At the r²SCAN level, Ga₂Pd₆Sb [P-62m] shows a reflectance (450 nm) of 54 %, a reflectance (550 nm) of 57 %, a reflectance (633 nm) of 54 % and a reflectance (650 nm) of 54 %.